At the r2SCAN + transition-state theory with a kT/h prefactor level, a Si dangling bond (backed by three C) near the interface of nitrided SiO2 on the polar faces of 4H-SiC (0.7 Å into the 4H-SiC from interface 1, the Si face, (0001), of 4H-SiC against nitrided SiO2, total charge 0, reaction: Si-H + H′2 → Si-H′ + HH′) (remark: one path at one site in one model; the same calculation in HSE06 missed its lab check) shows a log10(k$_{forward}$ [s⁻¹]), ZPE included, at 125 °C of -17.5, a log10(k$_{forward}$ [s⁻¹]), ZPE included, at 400 °C of -4.8, a base-10 logarithm of the reverse rate constant (s⁻¹) including zero-point energy at 125 °C of -17.5 and a base-10 logarithm of the reverse rate constant (s⁻¹) including zero-point energy at 400 °C of -4.8.
According to r2SCAN + transition-state theory with a kT/h prefactor, a Si dangling bond (backed by three Si, a model of the Pb1 centre) near the interface of SiO2 on Si(001) (model 2) (1.1 Å into the Si from interface 2, total charge 0, reaction: Si-H → H in one of that atom's back bonds) (remark: one path at one site in one model; the bonds that change differ from those named; an end point may not be fully relaxed; more than one step, with one saddle converged; the same calculation in HSE06 missed its lab check) has a log10(k$_{forward}$ [s⁻¹]), ZPE included, at 125 °C of -9.8 and a log10(k$_{forward}$ [s⁻¹]), ZPE included, at 400 °C of -0.3.
According to HISS + transition-state theory with a kT/h prefactor, an N dangling bond (backed by three Ga) near the interface of SiO2 on the polar faces of GaN (0.8 Å into the GaN from interface 2, the N face, (000-1), of GaN against SiO2, total charge 0, reaction: N-H → bare N + H on a nearby anion) (remark: one path at one site in one model; not checked against measurements) has a log10(k$_{forward}$ [s⁻¹]), ZPE included, at 125 °C of -5.1 and a log10(k$_{forward}$ [s⁻¹]), ZPE included, at 400 °C of 2.5.
According to HSE06 + transition-state theory with a kT/h prefactor, a three-coordinated Si dangling-bond site (all three neighbours Si) near the interface of HfO$_{2}$/SiO$_{2}$ on a Si(001) substrate (0.6 Å into the Si from interface 4, the lower (001) face of Si against SiO2, total charge 0, reaction: Si• + NH3 → Si-NH2 + H) (remark: one path at one site in one model; the bonds that change differ from those named; the released atom ends up bonded, not free; not checked against measurements) has a log10(k$_{forward}$ [s⁻¹]), ZPE included, at 125 °C of -2.9 and a log10(k$_{forward}$ [s⁻¹]), ZPE included, at 400 °C of 3.8.
At the r2SCAN + transition-state theory with a kT/h prefactor level, regular Hf–O bond near the interface between amorphous In$_{3}$GaZn$_{2}$O$_{8}$ and amorphous HfO$_{2}$ on top of it (0.8 Å into the amorphous HfO2 from interface 1, total charge 0, reaction: Hf-O + H2 → Hf-H + H-O) (remark: one path at one site in one model; not checked against measurements) shows a log10(k$_{forward}$ [s⁻¹]), ZPE included, at 125 °C of 6.9, a log10(k$_{forward}$ [s⁻¹]), ZPE included, at 400 °C of 9.6, a base-10 logarithm of the reverse rate constant (s⁻¹) including zero-point energy at 125 °C of 8.8 and a base-10 logarithm of the reverse rate constant (s⁻¹) including zero-point energy at 400 °C of 10.7.
According to r2SCAN + transition-state theory with a kT/h prefactor, an N vacancy near the interface of SiO2 on the polar faces of Al0.25Ga0.75N (1.3 Å into the Al0.25Ga0.75N from interface 1, the metal face, (0001), of Al0.25Ga0.75N against SiO2, total charge +1, reaction: the N vacancy + H2 → 2 H on its cations) (remark: one path at one site in one model; not checked against measurements) has a log10(k$_{forward}$ [s⁻¹]), ZPE included, at 125 °C of -1.8, a log10(k$_{forward}$ [s⁻¹]), ZPE included, at 400 °C of 4.4, a base-10 logarithm of the reverse rate constant (s⁻¹) including zero-point energy at 125 °C of -7.6 and a base-10 logarithm of the reverse rate constant (s⁻¹) including zero-point energy at 400 °C of 1.0.
At the r2SCAN+rVV10 + transition-state theory with a kT/h prefactor level, missing O atom near the interface of amorphous SiO$_{2}$ with amorphous InGaZnO$_{4}$, atomistic model 2 (2.3 Å into the amorphous InGaZnO4 from interface 1, total charge 0, reaction: the O vacancy + H2 → 2 H on its cations) (remark: one path at one site in one model; not checked against measurements) shows a log10(k$_{forward}$ [s⁻¹]), ZPE included, at 125 °C of 3.0, a log10(k$_{forward}$ [s⁻¹]), ZPE included, at 400 °C of 7.3, a base-10 logarithm of the reverse rate constant (s⁻¹) including zero-point energy at 125 °C of -6.8 and a base-10 logarithm of the reverse rate constant (s⁻¹) including zero-point energy at 400 °C of 1.5.
At the RPBE + transition-state theory with a kT/h prefactor level, an N-Ga3 dangling bond near the polar GaN/Si$_{3}$N$_{4}$ interfaces (0.9 Å into the GaN from interface 2, the N face, (000-1), of GaN against Si3N4, total charge 0, reaction: N• + H2 → N-H + H) (remark: one path at one site in one model; the released atom ends up bonded, not free; an end point may not be fully relaxed; not checked against measurements) shows a log10(k$_{forward}$ [s⁻¹]), ZPE included, at 125 °C of 10.8, a log10(k$_{forward}$ [s⁻¹]), ZPE included, at 400 °C of 11.9, a base-10 logarithm of the reverse rate constant (s⁻¹) including zero-point energy at 125 °C of 4.2 and a base-10 logarithm of the reverse rate constant (s⁻¹) including zero-point energy at 400 °C of 8.0.
At the HISS + transition-state theory with a kT/h prefactor level, a near-interface Si dangling bond backed by three C, Al$_{2}$O$_{3}$ on 4H-SiC(0001) (0.8 Å into the 4H-SiC from interface 1, the Si face, (0001), of 4H-SiC against Al2O3, total charge 0, reaction: Si• + HF → Si-F + H) (remark: one path at one site in one model; a route with other bond changes is lower; not checked against measurements) shows a log10(k$_{forward}$ [s⁻¹]), ZPE included, at 125 °C of 0.7, a log10(k$_{forward}$ [s⁻¹]), ZPE included, at 400 °C of 5.9, a base-10 logarithm of the reverse rate constant (s⁻¹) including zero-point energy at 125 °C of 2.2 and a base-10 logarithm of the reverse rate constant (s⁻¹) including zero-point energy at 400 °C of 6.8.
At the r2SCAN+rVV10 + transition-state theory with a kT/h prefactor level, V_O near the a-HfO$_{2}$/a-SiO$_{2}$ interface (0.8 Å into the amorphous SiO2 from interface 1, total charge 0, reaction: the O vacancy + H2 → 2 H on its cations) (remark: one path at one site in one model; the bonds that change differ from those named; may include a change elsewhere in the stack; not checked against measurements) shows a log10(k$_{forward}$ [s⁻¹]), ZPE included, at 125 °C of -22.0, a log10(k$_{forward}$ [s⁻¹]), ZPE included, at 400 °C of -7.5, a base-10 logarithm of the reverse rate constant (s⁻¹) including zero-point energy at 125 °C of -9.7 and a base-10 logarithm of the reverse rate constant (s⁻¹) including zero-point energy at 400 °C of -0.3.
At the HSE06 + transition-state theory with a kT/h prefactor level, V_O near the a-La$_{2}$O$_{3}$/a-SiO$_{2}$ interface (2.4 Å into the amorphous La2O3 from interface 1, total charge +1, reaction: H in the O vacancy → the vacancy + H on a nearby anion) (remark: one path at one site in one model; may include a change elsewhere in the stack; not checked against measurements) shows a log10(k$_{forward}$ [s⁻¹]), ZPE included, at 125 °C of -19.3, a log10(k$_{forward}$ [s⁻¹]), ZPE included, at 400 °C of -5.9, a base-10 logarithm of the reverse rate constant (s⁻¹) including zero-point energy at 125 °C of 4.4 and a base-10 logarithm of the reverse rate constant (s⁻¹) including zero-point energy at 400 °C of 8.1.
At the HSE06 + transition-state theory with a kT/h prefactor level, V_N near the a-Al$_{2}$O$_{3}$/a-Si$_{3}$N$_{4}$ interface (0.3 Å into the amorphous Si3N4 from interface 1, total charge +2, reaction: H in the N vacancy → the vacancy + H on a nearby anion) (remark: one path at one site in one model; not checked against measurements) shows a log10(k$_{forward}$ [s⁻¹]), ZPE included, at 125 °C of -1.0, a log10(k$_{forward}$ [s⁻¹]), ZPE included, at 400 °C of 4.9, a base-10 logarithm of the reverse rate constant (s⁻¹) including zero-point energy at 125 °C of -21.1 and a base-10 logarithm of the reverse rate constant (s⁻¹) including zero-point energy at 400 °C of -6.9.
At the r2SCAN + transition-state theory with a kT/h prefactor level, a regular O atom near the interface of amorphous Al2O3 on ZnO(11-20) (5.3 Å into the amorphous Al2O3 from interface 1, total charge +1, reaction: O-H → H on another O, sought towards the channel's middle) (remark: one path at one site in one model; may include a change elsewhere in the stack; not checked against measurements) shows a log10(k$_{forward}$ [s⁻¹]), ZPE included, at 125 °C of 0.6, a log10(k$_{forward}$ [s⁻¹]), ZPE included, at 400 °C of 5.9, a base-10 logarithm of the reverse rate constant (s⁻¹) including zero-point energy at 125 °C of 1.9 and a base-10 logarithm of the reverse rate constant (s⁻¹) including zero-point energy at 400 °C of 6.6.
According to r2SCAN + transition-state theory with a kT/h prefactor, a Si dangling bond (backed by three Si) near the interface of SiO2 on Si0.75Ge0.25(001) strained to Si (0.8 Å into the Si0.75Ge0.25 from interface 2, total charge +1, reaction: Si-H + H in a bond of the channel → bare Si + H2) (remark: one path at one site in one model; the reactants have a lower arrangement; the same calculation in HSE06 missed its lab check) has a log10(k$_{forward}$ [s⁻¹]), ZPE included, at 125 °C of 3.1 and a log10(k$_{forward}$ [s⁻¹]), ZPE included, at 400 °C of 7.4.
At the LC-ωPBE + transition-state theory with a kT/h prefactor level, a Si dangling bond (Si₂Ge back-bonds) near the interface of SiO$_{2}$ with Si$_{0.5}$Ge$_{0.5}$(001) strained to the Si lattice (0.8 Å into the Si0.5Ge0.5 from interface 2, total charge 0, reaction: Si• + H2O → Si-OH + H) (remark: one path at one site in one model; the bonds that change differ from those named; the released atom ends up bonded, not free; an end point may not be fully relaxed; not checked against measurements) shows a log10(k$_{forward}$ [s⁻¹]), ZPE included, at 125 °C of 1.8, a log10(k$_{forward}$ [s⁻¹]), ZPE included, at 400 °C of 6.5, a base-10 logarithm of the reverse rate constant (s⁻¹) including zero-point energy at 125 °C of -4.9 and a base-10 logarithm of the reverse rate constant (s⁻¹) including zero-point energy at 400 °C of 2.6.
According to r2SCAN + transition-state theory with a kT/h prefactor, oxygen atom at a regular site near the amorphous HfO$_{2}$/amorphous InGaZn$_{4}$O$_{7}$ interface (2.7 Å into the amorphous InGaZn4O7 from interface 1, total charge +1, reaction: O-H → H on another O, sought towards the channel's middle) (remark: one path at one site in one model; not checked against measurements) has a log10(k$_{forward}$ [s⁻¹]), ZPE included, at 125 °C of 9.6, a log10(k$_{forward}$ [s⁻¹]), ZPE included, at 400 °C of 11.2, a base-10 logarithm of the reverse rate constant (s⁻¹) including zero-point energy at 125 °C of 10.1 and a base-10 logarithm of the reverse rate constant (s⁻¹) including zero-point energy at 400 °C of 11.5.
At the r2SCAN + transition-state theory with a kT/h prefactor level, a twofold-coordinated N with a dangling bond (bonded to two Si) near Si$_{3}$N$_{4}$/Al$_{0.25}$Ga$_{0.75}$N interfaces on polar Al$_{0.25}$Ga$_{0.75}$N faces (5.2 Å into the amorphous Si3N4 from interface 1, the metal face, (0001), of Al0.25Ga0.75N against Si3N4, total charge +1, reaction: N-H + H on an anion → bare N + H2) (remark: one path at one site in one model; the bonds that change differ from those named; a lower spin state wasn't relaxed; not checked against measurements) shows a log10(k$_{forward}$ [s⁻¹]), ZPE included, at 125 °C of -46.3, a log10(k$_{forward}$ [s⁻¹]), ZPE included, at 400 °C of -21.9, a base-10 logarithm of the reverse rate constant (s⁻¹) including zero-point energy at 125 °C of -2.9 and a base-10 logarithm of the reverse rate constant (s⁻¹) including zero-point energy at 400 °C of 3.8.
At the HISS + transition-state theory with a kT/h prefactor level, oxygen atom at a regular site near the amorphous Al$_{2}$O$_{3}$/amorphous InGaZn$_{4}$O$_{7}$ interface (0.2 Å into the amorphous InGaZn4O7 from interface 2, total charge +1, reaction: O-H → H on another O, sought towards the channel's middle) (remark: one path at one site in one model; may include a change elsewhere in the stack; not checked against measurements) shows a log10(k$_{forward}$ [s⁻¹]), ZPE included, at 125 °C of 4.0, a log10(k$_{forward}$ [s⁻¹]), ZPE included, at 400 °C of 7.8, a base-10 logarithm of the reverse rate constant (s⁻¹) including zero-point energy at 125 °C of 8.3 and a base-10 logarithm of the reverse rate constant (s⁻¹) including zero-point energy at 400 °C of 10.4.
According to HSE06 + transition-state theory with a kT/h prefactor, a near-interface Ge dangling bond backed by three Ge, GeO$_{2}$ on Ge(001), model 2 (0.2 Å into the Ge from interface 2, total charge 0, reaction: Ge• + H2 → Ge-H + H) (remark: one path at one site in one model; the released atom ends up bonded, not free; not checked against measurements) has a log10(k$_{forward}$ [s⁻¹]), ZPE included, at 125 °C of -3.3, a log10(k$_{forward}$ [s⁻¹]), ZPE included, at 400 °C of 3.6, a base-10 logarithm of the reverse rate constant (s⁻¹) including zero-point energy at 125 °C of -1.3 and a base-10 logarithm of the reverse rate constant (s⁻¹) including zero-point energy at 400 °C of 4.8.
At the HSE06 + transition-state theory with a kT/h prefactor level, a Ga dangling bond (backed by two As and one O) near the interface of Al2O3 on Ga-terminated GaAs(001) (0.5 Å into the GaAs from interface 2, the lower cation-terminated (001) face of GaAs against Al2O3, total charge 0, reaction: Ga• + H2 → Ga-H + H) (remark: one path at one site in one model; the released atom ends up bonded, not free; not checked against measurements) shows a log10(k$_{forward}$ [s⁻¹]), ZPE included, at 125 °C of 6.4, a log10(k$_{forward}$ [s⁻¹]), ZPE included, at 400 °C of 9.3, a base-10 logarithm of the reverse rate constant (s⁻¹) including zero-point energy at 125 °C of 7.1 and a base-10 logarithm of the reverse rate constant (s⁻¹) including zero-point energy at 400 °C of 9.7.
According to RPBE + transition-state theory with a kT/h prefactor, an O vacancy close to the interface of a HfO$_{2}$/SiO$_{2}$ gate stack on Si$_{0.75}$Ge$_{0.25}$(001) biaxially strained to match Si (2.6 Å into the amorphous SiO2 from interface 1, the upper (001) face of Si0.75Ge0.25 against SiO2, total charge 0, reaction: among the atoms of Si-Si + H2, a step that breaks H-H and forms Hf-O, Si-H and Si-H) (remark: one path at one site in one model; a more direct path may be much lower; the reactants have a lower arrangement; not checked against measurements) has a log10(k$_{forward}$ [s⁻¹]), ZPE included, at 125 °C of -5.2 and a log10(k$_{forward}$ [s⁻¹]), ZPE included, at 400 °C of 2.4.
At the r2SCAN+rVV10 + transition-state theory with a kT/h prefactor level, a V_O defect in the vicinity of the interface between a-Al$_{2}$O$_{3}$ and the (001) surface of SnO (1.1 Å into the amorphous Al2O3 from interface 1, total charge +1, reaction: H in the O vacancy → the vacancy + H on a nearby anion) (remark: one path at one site in one model; not checked against measurements) shows a log10(k$_{forward}$ [s⁻¹]), ZPE included, at 125 °C of -13.1, a log10(k$_{forward}$ [s⁻¹]), ZPE included, at 400 °C of -2.3, a base-10 logarithm of the reverse rate constant (s⁻¹) including zero-point energy at 125 °C of -3.7 and a base-10 logarithm of the reverse rate constant (s⁻¹) including zero-point energy at 400 °C of 3.3.
At the r2SCAN+rVV10 + transition-state theory with a kT/h prefactor level, AsGaIn≡As• near Al$_{2}$O$_{3}$ on As-terminated In$_{0.5}$Ga$_{0.5}$As(001) (1.4 Å into the In0.5Ga0.5As from interface 2, the lower As-terminated (001) face of In0.5Ga0.5As against Al2O3, total charge 0, reaction: among the atoms of As• + HF, a step that breaks As-H and forms As-H) (remark: one path at one site in one model; a more direct path may be much lower; more than one step, with one saddle converged; not checked against measurements) shows a log10(k$_{forward}$ [s⁻¹]), ZPE included, at 125 °C of -10.4 and a log10(k$_{forward}$ [s⁻¹]), ZPE included, at 400 °C of -0.6.
At the HSE06 + transition-state theory with a kT/h prefactor level, regular Al–O bond near the interface between amorphous Al$_{2}$O$_{3}$ and amorphous ZrO$_{2}$ on top of it (1.0 Å into the amorphous Al2O3 from interface 1, total charge 0, reaction: Al-O + H2 → Al-H + H-O) (remark: one path at one site in one model; not checked against measurements) shows a log10(k$_{forward}$ [s⁻¹]), ZPE included, at 125 °C of 9.9, a log10(k$_{forward}$ [s⁻¹]), ZPE included, at 400 °C of 11.4, a base-10 logarithm of the reverse rate constant (s⁻¹) including zero-point energy at 125 °C of 8.8 and a base-10 logarithm of the reverse rate constant (s⁻¹) including zero-point energy at 400 °C of 10.7.
At the HSE06 + transition-state theory with a kT/h prefactor level, an O vacancy near the interface of amorphous Al2O3 on bixbyite In2O3(001) (0.1 Å into the bixbyite In2O3 from interface 2, total charge +1, reaction: H in the O vacancy → the vacancy + H on a nearby anion) (remark: one path at one site in one model; may include a change elsewhere in the stack; not checked against measurements) shows a log10(k$_{forward}$ [s⁻¹]), ZPE included, at 125 °C of -5.0, a log10(k$_{forward}$ [s⁻¹]), ZPE included, at 400 °C of 2.6, a base-10 logarithm of the reverse rate constant (s⁻¹) including zero-point energy at 125 °C of -9.6 and a base-10 logarithm of the reverse rate constant (s⁻¹) including zero-point energy at 400 °C of -0.2.
At the HISS + transition-state theory with a kT/h prefactor level, regular Hf–O bond near the interface between amorphous In$_{2}$O$_{3}$ and amorphous HfO$_{2}$ on top of it (1.5 Å into the amorphous HfO2 from interface 2, total charge 0, reaction: among the atoms of Hf-O + H2, a step that breaks In-O, In-O, In-O, In-O, In-O, O-Hf and H-H and forms In-O, In-O, In-O, In-O, In-O, In-O, In-O, O-H and O-H) (remark: one path at one site in one model; a more direct path may be much lower; an end point may not be fully relaxed; may include a change elsewhere in the stack; more than one step, with one saddle converged; not checked against measurements) shows a log10(k$_{forward}$ [s⁻¹]), ZPE included, at 125 °C of -3.7 and a log10(k$_{forward}$ [s⁻¹]), ZPE included, at 400 °C of 3.3.
At the r2SCAN + transition-state theory with a kT/h prefactor level, an N dangling bond (backed by three Ga) near the interface of Al2O3 on GaN(0001) (1.1 Å into the GaN from interface 2, the N face, (000-1), of GaN against Al2O3, total charge 0, reaction: N-H + H′2 → N-H′ + HH′) (remark: one path at one site in one model; not checked against measurements) shows a log10(k$_{forward}$ [s⁻¹]), ZPE included, at 125 °C of -9.1, a log10(k$_{forward}$ [s⁻¹]), ZPE included, at 400 °C of 0.1, a base-10 logarithm of the reverse rate constant (s⁻¹) including zero-point energy at 125 °C of -9.1 and a base-10 logarithm of the reverse rate constant (s⁻¹) including zero-point energy at 400 °C of 0.1.
According to r2SCAN + transition-state theory with a kT/h prefactor, V_O near the a-HfO$_{2}$/a-Al$_{2}$O$_{3}$ interface (0.9 Å into the amorphous Al2O3 from interface 1, total charge +1, reaction: H in the O vacancy → the vacancy + H on a nearby anion) (remark: one path at one site in one model; not checked against measurements) has a log10(k$_{forward}$ [s⁻¹]), ZPE included, at 125 °C of -25.5 and a log10(k$_{forward}$ [s⁻¹]), ZPE included, at 400 °C of -9.6.
At the r2SCAN + transition-state theory with a kT/h prefactor level, regular Al–O bond near the interface between amorphous In$_{3}$GaZn$_{2}$O$_{8}$ and amorphous Al$_{2}$O$_{3}$ on top of it (2.8 Å into the amorphous Al2O3 from interface 2, total charge 0, reaction: among the atoms of Al-O + HF, a step that breaks O-Al, Al-O, Al-O and O-H and forms Al-O, Al-O and O-H) (remark: one path at one site in one model; a more direct path may be much lower; an end point may not be fully relaxed; more than one step, with one saddle converged; not checked against measurements) shows a log10(k$_{forward}$ [s⁻¹]), ZPE included, at 125 °C of 6.7, a log10(k$_{forward}$ [s⁻¹]), ZPE included, at 400 °C of 9.5, a base-10 logarithm of the reverse rate constant (s⁻¹) including zero-point energy at 125 °C of 1.6 and a base-10 logarithm of the reverse rate constant (s⁻¹) including zero-point energy at 400 °C of 6.5.
At the HSE06 + transition-state theory with a kT/h prefactor level, a Si dangling bond (backed by three Si, a centre of the Pb family) near the interface of Si(001)/Si$_{4}$O$_{5}$N$_{2}$ system (0.9 Å into the Si from interface 1, total charge 0, reaction: Si-H → bare Si + H in a nearby bond) (remark: one path at one site in one model; this method missed its lab check) shows a log10(k$_{forward}$ [s⁻¹]), ZPE included, at 125 °C of -18.5, a log10(k$_{forward}$ [s⁻¹]), ZPE included, at 400 °C of -5.4, a base-10 logarithm of the reverse rate constant (s⁻¹) including zero-point energy at 125 °C of 6.6 and a base-10 logarithm of the reverse rate constant (s⁻¹) including zero-point energy at 400 °C of 9.4.
According to r2SCAN+rVV10 + transition-state theory with a kT/h prefactor, regular Hf–O bond near the interface between amorphous InGa$_{3}$Zn$_{2}$O$_{8}$ and amorphous HfO$_{2}$ on top of it (1.7 Å into the amorphous HfO2 from interface 1, total charge 0, reaction: Hf-O + H2 → Hf-H + H-O) (remark: one path at one site in one model; not checked against measurements) has a log10(k$_{forward}$ [s⁻¹]), ZPE included, at 125 °C of -3.4, a log10(k$_{forward}$ [s⁻¹]), ZPE included, at 400 °C of 3.5, a base-10 logarithm of the reverse rate constant (s⁻¹) including zero-point energy at 125 °C of 6.3 and a base-10 logarithm of the reverse rate constant (s⁻¹) including zero-point energy at 400 °C of 9.2.
According to HISS + transition-state theory with a kT/h prefactor, oxygen atom at a regular site near the amorphous Al$_{2}$O$_{3}$/amorphous InGaZnO$_{4}$ interface (0.7 Å into the amorphous InGaZnO4 from interface 2, total charge +1, reaction: O-H → H on another O, sought towards the channel's middle) (remark: one path at one site in one model; not checked against measurements) has a log10(k$_{forward}$ [s⁻¹]), ZPE included, at 125 °C of 10.6 and a log10(k$_{forward}$ [s⁻¹]), ZPE included, at 400 °C of 11.8.